Calculated properties

formula  symmetry  case  theory  remark  result  experiment
Cd3Ag  Cmmm  -  SOGGA  -  DOS near E$_{F}$ (about ±0.2 eV) 0.277 states/eV per atom; avg. Fermi velocity v$_{F}$ 11.11 10⁵ m/s  -
CoGe  P6/mmm  -  r2SCAN  -  DOS near E$_{F}$ (about ±0.2 eV) 0.371 states/eV per atom  -
trigonal Ba$_{2}$Cu  P-3m1, #164  -  TPSS  -  DOS near E$_{F}$ (about ±0.2 eV) 0.925 states/eV per atom; avg. Fermi velocity v$_{F}$ 3.805 10⁵ m/s  -
tetragonal Hf$_{3}$Si$_{2}$  P4/mbm, #127  -1% biaxial strain in the (110) plane  r2SCAN  -  DOS near E$_{F}$ (about ±0.2 eV) 0.643 states/eV per atom; strain energy E$_{s}$ 3.294 meV/atom; ⟨σ$_{∥}$⟩ (tension positive) -2.947 GPa  -
NiAlGe  P4/nmm  -  r2SCAN  -  DOS near E$_{F}$ (about ±0.2 eV) 0.334 states/eV per atom; polarization-averaged intraband plasma energy 5.299 eV; intraband plasma energy for polarisation parallel to the basal plane 5.811 eV; ħω_p,c 4.087 eV; direction-averaged ρλ 12.19 10⁻¹⁶ Ω m²; (ρλ)_ab 10.32 10⁻¹⁶ Ω m²  -
tetragonal TaTiSi  I4/mmm, #139  -  r2SCAN  -  DOS near E$_{F}$ (about ±0.2 eV) 0.552 states/eV per atom; polarization-averaged intraband plasma energy 4.189 eV; intraband plasma energy for polarisation parallel to the basal plane 4.635 eV; ħω_p,c 3.112 eV; direction-averaged ρλ 13.14 10⁻¹⁶ Ω m²; (ρλ)_ab 10.71 10⁻¹⁶ Ω m²  -
ZrTiTe4  P2/m  -  rev-vdW-DF2  doubtful  DOS near E$_{F}$ (about ±0.2 eV) 0.369 states/eV per atom  -
tetragonal Ta$_{3}$RhPt$_{2}$  P4/mmm, #123  -  PBEsol  -  DOS near E$_{F}$ (about ±0.2 eV) 0.631 states/eV per atom; modulus of rigidity (Hill average) 117.0 GPa; modulus of elasticity (Hill average) 306.3 GPa; C$_{11}$ 480.6 GPa; C$_{12}$ 128.2 GPa; C$_{13}$ 182.9 GPa  -
orthorhombic PbGe$_{3}$Si  Imm2, #44  -1.5% uniaxial strain along [010]  r2SCAN  -  DOS near E$_{F}$ (about ±0.2 eV) 0.067 states/eV per atom; strain energy E$_{s}$ 1.651 meV/atom; uniaxial stress σ (positive in tension) -1.415 GPa  -
tetragonal NaBaTa$_{2}$O$_{6}$  P4/mmm, #123  -  r2SCAN  -  DOS near E$_{F}$ (about ±0.2 eV) 0.170 states/eV per atom  -
rocksalt InSe  Fm-3m, #225  -  rVV10  -  DOS near E$_{F}$ (about ±0.2 eV) 0.550 states/eV per atom; avg. Fermi velocity v$_{F}$ 7.681 10⁵ m/s  -
hexagonal Ca$_{3}$ZnAl$_{3}$Sn$_{2}$  P-62m, #189  -  HSE06  -  DOS near E$_{F}$ (about ±0.2 eV) 0.289 states/eV per atom  -
rhombohedral MgVCl$_{6}$  R-3, #148  on the lattice of MgCrCl6  r2SCAN  doubtful: the run may have ended in a false, metastable or unconverged electronic or spin state  DOS near E$_{F}$ (about ±0.2 eV) 0.539 states/eV per atom  -
TiAl3-type VPt$_{3}$  -  +0.75% uniaxial strain along [110]  r2SCAN+D3(BJ)  -  DOS near E$_{F}$ (about ±0.2 eV) 0.757 states/eV per atom; avg. Fermi velocity v$_{F}$ 3.968 10⁵ m/s; spin polarization around the Fermi energy 42.56 %; largest local spin magnetic moment μ$_{spin}$ 1.291 μB; strain energy E$_{s}$ 1.008 meV/atom; uniaxial stress σ (positive in tension) 2.756 GPa  unstrained VPt3 (phase not stated): ordered moment = 1 μB (for V, 1.7 K, atomically ordered)
tetragonal Hf$_{2}$MoRu  P4/mmm, #123  -  WC  -  DOS near E$_{F}$ (about ±0.2 eV) 0.838 states/eV per atom; avg. Fermi velocity v$_{F}$ 4.962 10⁵ m/s  -
Nb5Mo  Cmmm  -1.2% uniaxial strain along [010]  TM  -  DOS near E$_{F}$ (about ±0.2 eV) 1.259 states/eV per atom  -